Simulation summary

[DFT (r2SCAN)] MgAgAs-type ErPdSb: mean net atomic charge of Er from Bader analysis = 1.67 e, mean net atomic charge of Pd from Bader analysis = -1.04 e, mean net atomic charge of Sb from Bader analysis = -0.63 e
[r2SCAN+rVV10] monoclinic IrCl6F2 (P21/c, no. 14): electron occupation of the 5d subshell per iridium atom = 6.8, mean energy of the filled iridium 5d states measured from the valence band edge = -3.48 eV, electron occupation of the 3p subshell per chlorine atom = 4.9, mean energy of the filled chlorine 3p states measured from the valence band edge = -3.09 eV, electron occupation of the 2p subshell per fluorine atom = 5.5, mean energy of the filled fluorine 2p states measured from the valence band edge = -3.71 eV
[DFT (r2SCAN)] orthorhombic La3AuGe3 (Imm2, no. 44): elastic constant C44 = 30.9 GPa, elastic constant C55 = 31.9 GPa, elastic constant C66 = 54.2 GPa
[DFT (r2SCAN)] tetragonal La2Y2Ge2O (I4/mmm, no. 139): total magnetic moment per atom = 0.21 μB/atom
[DFT (r2SCAN)] monoclinic La4GeBi (C2/c, no. 15): mean net atomic charge of La from Bader analysis = 0.82 e, mean net atomic charge of Ge from Bader analysis = -1.58 e, mean net atomic charge of Bi from Bader analysis = -1.70 e
[DFT (r2SCAN)] triclinic TlHg2InF8 (P-1, no. 2): electron occupation of the 6s subshell per thallium atom = 1.9, mean energy of the filled thallium 6s states measured from the valence band edge = -1.92 eV, electron occupation of the 6p subshell per thallium atom = 0.4, mean energy of the filled thallium 6p states measured from the valence band edge = -3.52 eV, electron occupation of the 5d subshell per mercury atom = 9.9, mean energy of the filled mercury 5d states measured from the valence band edge = -5.14 eV
[r2SCAN+U+rVV10] monoclinic Mg2NiBr6 (C2/m, no. 12): Vzz(Mg) = 0.136 ×10²¹ V/m², EFG asymmetry parameter η at the Mg site = 0.52, magnitude of CQ(Mg) = 0.654 MHz, frequency of the uppermost Mg NQR line = 0.187 MHz, Vzz(Ni) = -0.51 ×10²¹ V/m², EFG asymmetry parameter η at the Ni site = 0.19
[DFT (r2SCAN)] Ag2MnGeS4 (Pna21): mean Ag Bader volume = 21.9 Å³, mean Mn Bader volume = 14.2 Å³, mean Ge Bader volume = 13.0 Å³, mean S Bader volume = 26.5 Å³
[DFT (r2SCAN)] trigonal CeYCu2Si2 (P-3m1, no. 164): Re εr at 633 nm wavelength = -3.2, optical dielectric constant (imaginary part, 633 nm) = 16
[DFT (r2SCAN)] α-ScO(OH) (Pnma, no. 62): Vzz(Sc) = 2.05 ×10²¹ V/m², EFG asymmetry parameter η at the Sc site = 0.87, magnitude of CQ(Sc) = 10.9 MHz, frequency of the uppermost Sc NQR line = 2.14 MHz, Vzz(H) = 3.42 ×10²¹ V/m², EFG asymmetry parameter η at the H site = 0.01
[DFT (r2SCAN)] Y3IrPt2Zn3 (P-62m): N_4d(EF) of Y in states/(eV·Y atom) = 0.81, N_5d(EF) of Ir in states/(eV·Ir atom) = 0.34, N_5d(EF) of Pt in states/(eV·Pt atom) = 0.14, N_3d(EF) of Zn in states/(eV·Zn atom) = 0.007
[DFT (r2SCAN)] tetragonal BaNiSn3 (I4mm, no. 107): Vzz(Ba) = 1.84 ×10²¹ V/m², EFG asymmetry parameter η at the Ba site = 0.00, magnitude of CQ(Ba) = 10.5 MHz, frequency of the uppermost Ba NQR line = 5.25 MHz, Vzz(Ni) = -1.92 ×10²¹ V/m², EFG asymmetry parameter η at the Ni site = 0.00